First-principles data

Calculations on Si(100)-(2×1) passivated with one H per dimer atom (two per dimer) at an adsorbed HF coverage of 5.1 per nm² (1.18 nm² slab cell) with r²SCAN+rVV10 (remark: a rebuilt layer, which a real surface needn't reach) yield a pre-modification mean Bader charge, lifted surface Si bonded to 2 added H of 0.68 e, a pre-modification mean bond distance of intact back bonds to Si for lifted surface Si coordinated by 2 added H of 2.408 Å and an avg. d(Si–Si) of intact backbonds after modification (lifted surface Si bound to 2 added H) of 2.344 Å.
With r²SCAN+rVV10, we obtain for initially clean amorphous HfO2 after adsorption of 15.1 HCl/nm² (1.20 nm² slab cell) (remark: a rebuilt layer, which a real surface needn't reach; one patch of a glass that a learned potential made) a pre-modification mean Bader charge, lifted surface Hf bonded to 5 added Cl of 2.66 e, a mean net Bader charge after modification, lifted surface Hf atoms bonded to 5 added Cl atoms of 2.55 e, a mean bond length before surface treatment for the retained back bonds to oxygen of a lifted surface hafnium atom binding 5 added Cl of 2.071 Å and an average length of the intact Hf–O back bonds after surface modification (lifted surface Hf bonded to 5 added Cl) of 2.138 Å.
Calculations on the originally adsorbate-free (101) facet of anatase TiO2 after an uptake of 7.8 HCl per nm² (1.16 nm² slab cell) with r²SCAN+rVV10 yield a mean Bader charge before modification of surface Ti bonded to 1 Cl of the added atoms of 2.30 e, a q_Ti from Bader analysis, averaged over surface Ti with 1 bonded added Cl, after modification of 2.33 e, a mean interatomic distance, prior to modification, along the Ti–O back bonds that stay intact, for surface Ti binding 1 added Cl of 1.912 Å and a mean d(Ti–O) of intact back bonds, post-modification, surface Ti with 1 added Cl of 1.960 Å.